HfS2 monolayer on a polar CuInP2Se6 monolayer, √3×√3 supercell stacked on 1×1 with a 30° rotation, lattice mismatch taken up by the polar layer, whose dipole points away from the HfS2 on its side without Cu
functional: HSE06 on r2SCAN+rVV10 geometries
remark: not checked against measurements
valence band offset (HfS2 VBM minus polar-layer VBM): -0.783 eV
E_VBM(HfS2) − E_vac(below the polar layer): -6.634 eV
ΔEC (HfS2 − polar layer): -0.841 eV
conduction band minimum of HfS2 relative to the vacuum level below the polar layer: -4.543 eV

monolayer ZrS2 on a polar monolayer of CuGaP2Se6, √3×√3 on 1×1 cells, rotated by 30°, the polar layer strained to fit, the polar layer's dipole away from ZrS2, which lies on its side without the Cu
functional: HSE06 on r2SCAN+rVV10 geometries
remark: not checked against measurements
valence band offset (ZrS2 VBM minus polar-layer VBM): -0.661 eV
E_VBM(ZrS2) − E_vac(below the polar layer): -6.736 eV
ΔEC (ZrS2 − polar layer): -0.463 eV
conduction band minimum of ZrS2 relative to the vacuum level below the polar layer: -4.706 eV